First-principles data

Compound	Symmetry	Case	Functional	Result
RaSrCdSb2	Cmc21	Bi substituting for Sb (8-fold site), 1 in 12	DFT-r2SCAN	a 4.900 Å; unit-cell edge length b 19.16 Å; c-axis lattice parameter 7.893 Å; avg. dopant–NN distance (8 neighbors) 3.394 Å; relative change in volume per atom 0.426 %
monoclinic Co₂Ir	C2/m, monoclinic	-	DFT-r2SCAN	a 9.330 Å; unit-cell edge length b 2.661 Å; c-axis lattice parameter 6.132 Å; calculated density 14.09 g/cm^3; mean NN distance 2.491 Å; ∠(a, c) of the conventional cell 106.3 degrees